DFT results

1. amorphous multicomponent oxide with In, Ga and Zn cations in a mole ratio of 1:3:2, O atom (bonded to 2 Ga and 1 Zn; 3.16 Å from the defect) at an O vacancy (charge 0; the missing O was bonded to 2 In and 1 Ga; nearest metals In at 1.6 Å, Ga at 1.9 Å, In at 2.0 Å, Ga at 3.2 Å and Ga at 3.2 Å): LAK on r2SCAN geometries (remark: such values missed their lab check; a learned potential made the glass) ¹⁷O NMR quadrupolar coupling parameter C_Q 5.39 MHz
2. amorphous InGaZnO4 of low density (5.24 g/cm³), O atom (bonded to 2 In and 2 Ga; to 2 In and 1 Ga without the defect; 2.61 Å from the defect) at an O vacancy holding one H (charge -1; as H on metal; the missing O was bonded to 1 In, 1 Ga and 1 Zn; nearest metals Ga at 1.7 Å, Zn at 1.9 Å, Zn at 2.9 Å, In at 3.2 Å and In at 3.6 Å): LAK on r2SCAN geometries (remark: such values missed their lab check; a learned potential made the glass; it may ionize in a larger cell; metals trap two of the electrons, and in HSE06 such forms are almost never as stable as charge +1) ¹⁷O NMR quadrupolar coupling parameter C_Q 2.12 MHz
3. amorphous multicomponent oxide with In, Ga and Zn cations in a mole ratio of 2:1:1, O atom (bonded to 2 In and 1 Zn; 3.72 Å from the defect) at an O vacancy holding one H (charge +1; as H on metal; the missing O was bonded to 1 In, 1 Ga and 1 Zn; nearest metals Ga at 1.7 Å, Zn at 2.1 Å, In at 2.1 Å, In at 3.6 Å and In at 3.8 Å): LAK on r2SCAN geometries (remark: such values missed their lab check; a learned potential made the glass) ¹⁷O NMR quadrupolar coupling parameter C_Q 4.69 MHz
4. amorphous multicomponent oxide with In, Ga and Zn cations in a mole ratio of 1:4:1, O atom (bonded to 1 In, 1 Ga and 1 Zn at 1.80 to 2.20 Å), non-defective cell, melt-quench realization 2: HSE06 on r2SCAN geometries (remark: such values missed their lab check; a learned potential made the glass) ¹⁷O NMR quadrupolar coupling parameter C_Q 5.51 MHz
5. amorphous In-Zn mixed oxide with a molar In-to-Zn ratio of 1:1, O atom (bonded to 3 In; 1.60 Å from the defect) at an O vacancy holding two H (charge +2; as one H on metal and a hydroxyl; the missing O was bonded to 2 In and 1 Zn; nearest metals Zn at 1.9 Å, In at 2.0 Å, In at 2.3 Å, In at 3.2 Å and In at 3.4 Å): r2SCAN (remark: such values missed their lab check; a learned potential made the glass) ¹⁷O NMR quadrupolar coupling parameter C_Q 4.16 MHz, η (EFG) 0.38
6. amorphous multicomponent oxide with In, Ga and Zn cations in a mole ratio of 1:1:4, O atom (bonded to 1 Ga and 3 Zn; 3.03 Å from the defect) at an O vacancy (charge +2; the missing O was bonded to 2 In, 1 Ga and 1 Zn; nearest metals In at 1.9 Å, Zn at 2.0 Å, Ga at 2.4 Å, In at 2.6 Å and Zn at 3.2 Å): HSE06 on r2SCAN geometries (remark: such values missed their lab check; a learned potential made the glass; the sign means little, as η is near 1) ¹⁷O NMR quadrupolar coupling parameter C_Q 2.86 MHz
7. amorphous In-Zn mixed oxide with a molar In-to-Zn ratio of 1:3, O atom (bonded to 4 Zn; 3.39 Å from the defect) at an O vacancy (charge +2; the missing O was bonded to 2 In and 1 Zn; nearest metals In at 2.3 Å, Zn at 2.3 Å, In at 2.7 Å, Zn at 2.8 Å and Zn at 2.9 Å): LAK on r2SCAN geometries (remark: such values missed their lab check; a learned potential made the glass; the sign means little, as η is near 1) ¹⁷O NMR quadrupolar coupling parameter C_Q -2.09 MHz
8. amorphous Ga-Zn mixed oxide with a molar Ga-to-Zn ratio of 2:1, O atom (bonded to 2 Ga and 1 Zn; 2.92 Å from the defect) at interstitial H (charge -1; as H on metal; nearest metals Zn at 1.7 Å, Zn at 1.8 Å, Zn at 1.9 Å, Ga at 3.1 Å and Ga at 3.5 Å): r2SCAN (remark: such values missed their lab check; a learned potential made the glass; usually not the lowest form at this charge; includes a lasting rearrangement of the glass) ¹⁷O NMR quadrupolar coupling parameter C_Q 4.71 MHz, η (EFG) 0.82
9. amorphous In-Ga mixed oxide with a molar In-to-Ga ratio of 1:1, O atom (bonded to 3 Ga at 1.84 to 2.00 Å), non-defective cell, melt-quench realization 4: r2SCAN (remark: such values missed their lab check; a learned potential made the glass) ¹⁷O NMR quadrupolar coupling parameter C_Q 4.06 MHz, η (EFG) 0.70
10. amorphous multicomponent oxide with In, Ga and Zn cations in a mole ratio of 5:1:3, O atom (bonded to 1 In, 1 Ga and 1 Zn at 1.77 to 2.18 Å), non-defective cell, melt-quench realization 1: r2SCAN with semicore states (remark: such values missed their lab check; a learned potential made the glass) ¹⁷O NMR quadrupolar coupling parameter C_Q 4.21 MHz
11. amorphous multicomponent oxide with In, Ga and Zn cations in a mole ratio of 3:1:1, O atom (bonded to 2 In, 1 Ga and 1 Zn at 1.85 to 2.30 Å), non-defective cell, melt-quench realization 4: r2SCAN (remark: such values missed their lab check; a learned potential made the glass) ¹⁷O NMR quadrupolar coupling parameter C_Q -3.16 MHz, η (EFG) 0.82
12. amorphous In-Ga mixed oxide with a molar In-to-Ga ratio of 3:1, O atom (bonded to 2 In and 1 Ga; 2.72 Å from the defect) at interstitial H (charge +1; as a hydroxyl; nearest metals In at 2.8 Å, Ga at 2.9 Å, In at 2.9 Å, In at 3.1 Å and In at 3.1 Å): r2SCAN (remark: such values missed their lab check; a learned potential made the glass; includes a lasting rearrangement of the glass) ¹⁷O NMR quadrupolar coupling parameter C_Q 4.81 MHz, η (EFG) 0.44
13. amorphous Ga-Zn mixed oxide with a molar Ga-to-Zn ratio of 1:1, O atom (bonded to 3 Ga; 2.45 Å from the defect) at an O vacancy holding two H (charge 0; as two H on metals; the missing O was bonded to 2 Ga and 1 Zn; nearest metals Ga at 1.8 Å, Zn at 1.9 Å, Ga at 2.2 Å, Zn at 3.2 Å and Ga at 3.2 Å): r2SCAN (remark: such values missed their lab check; a learned potential made the glass) ¹⁷O NMR quadrupolar coupling parameter C_Q 6.37 MHz, η (EFG) 0.43
14. Ga₂O₃ in the amorphous state, O atom (bonded to 3 Ga at 1.85 to 1.96 Å) (the lower in coupling of 2 such), non-defective cell, melt-quench realization 2: HSE06 on r2SCAN geometries (remark: such values missed their lab check; a learned potential made the glass; the sign means little, as η is near 1) ¹⁷O NMR quadrupolar coupling parameter C_Q 3.76 MHz
15. amorphous multicomponent oxide with In, Ga and Zn cations in a mole ratio of 2:1:3, O atom (bonded to 3 Zn; 1.40 Å from the defect) at interstitial H (charge -1; as a hydroxyl; nearest metals Zn at 2.4 Å, Zn at 2.5 Å, In at 2.6 Å, In at 2.6 Å and In at 2.7 Å): LAK on r2SCAN geometries (remark: such values missed their lab check; a learned potential made the glass; metals trap two of the electrons, and in HSE06 such forms are almost never as stable as charge +1; includes a lasting rearrangement of the glass) ¹⁷O NMR quadrupolar coupling parameter C_Q 2.92 MHz
16. amorphous In2O3, O atom (bonded to 4 In; 3.09 Å from the defect) at interstitial H (charge +1; as a hydroxyl; nearest metals In at 2.6 Å, In at 2.6 Å, In at 2.6 Å, In at 3.1 Å and In at 3.5 Å): LAK on r2SCAN geometries (remark: such values missed their lab check; a learned potential made the glass) ¹⁷O NMR quadrupolar coupling parameter C_Q 3.02 MHz
17. amorphous multicomponent oxide with In, Ga and Zn cations in a mole ratio of 4:2:3, O atom (bonded to 2 In and 2 Ga; 3.36 Å from the defect) at interstitial H (charge +1; as a hydroxyl; nearest metals Zn at 2.3 Å, Zn at 2.4 Å, In at 2.7 Å, In at 2.8 Å and Ga at 2.9 Å): LAK on r2SCAN geometries (remark: such values missed their lab check; a learned potential made the glass; the structure isn't a minimum in HSE06; includes a lasting rearrangement of the glass) ¹⁷O NMR quadrupolar coupling parameter C_Q 3.11 MHz
18. amorphous In-Ga-Zn oxide (In:Ga:Zn = 3:1:2), O atom (bonded to 2 In, 1 Ga and 1 Zn; 3.37 Å from the defect) at an O vacancy holding one H (charge +1; as H on metal; the missing O was bonded to 4 In; nearest metals In at 2.1 Å, In at 2.3 Å, In at 2.3 Å, In at 2.5 Å and Ga at 3.5 Å): HSE06 on r2SCAN geometries (remark: such values missed their lab check; a learned potential made the glass) ¹⁷O NMR quadrupolar coupling parameter C_Q 2.56 MHz
19. amorphous multicomponent oxide with In, Ga and Zn cations in a mole ratio of 2:2:1, O atom (bonded to 2 In and 1 Ga at 1.85 to 2.24 Å), non-defective cell, melt-quench realization 1: HSE06 on r2SCAN geometries (remark: such values missed their lab check; a learned potential made the glass) ¹⁷O NMR quadrupolar coupling parameter C_Q 5.10 MHz
20. amorphous multicomponent oxide with In, Ga and Zn cations in a mole ratio of 10:1:1, O atom (bonded to 2 In and 1 Ga; 3.75 Å from the defect) at interstitial H (charge -1; as a hydroxyl; nearest metals In at 2.4 Å, In at 2.5 Å, In at 2.5 Å, In at 2.6 Å and In at 3.1 Å): HSE06 on r2SCAN geometries (remark: such values missed their lab check; a learned potential made the glass; it may ionize in a larger cell; metals trap two of the electrons, and in HSE06 such forms are almost never as stable as charge +1; includes a lasting rearrangement of the glass) ¹⁷O NMR quadrupolar coupling parameter C_Q 5.32 MHz
21. amorphous In-Ga mixed oxide with a molar In-to-Ga ratio of 1:5, O atom (bonded to 3 Ga; 3.16 Å from the defect) at an O vacancy holding one H (charge -1; as H on metal; the missing O was bonded to 3 Ga; nearest metals Ga at 1.6 Å, In at 1.8 Å, Ga at 2.1 Å, Ga at 3.1 Å and Ga at 3.4 Å): HSE06 on r2SCAN geometries (remark: such values missed their lab check; a learned potential made the glass; metals trap two of the electrons, and in HSE06 such forms are almost never as stable as charge +1) ¹⁷O NMR quadrupolar coupling parameter C_Q 5.54 MHz
22. amorphous In-Ga mixed oxide with a molar In-to-Ga ratio of 1:2, O atom (bonded to 2 In and 1 Ga; 3.75 Å from the defect) at an O vacancy holding two H (charge +2; as one H on metal and a hydroxyl; the missing O was bonded to 1 In and 2 Ga; nearest metals Ga at 1.8 Å, In at 2.1 Å, Ga at 2.2 Å, In at 3.3 Å and Ga at 3.6 Å): LAK on r2SCAN geometries (remark: such values missed their lab check; a learned potential made the glass; the structure isn't a minimum in HSE06) ¹⁷O NMR quadrupolar coupling parameter C_Q 4.58 MHz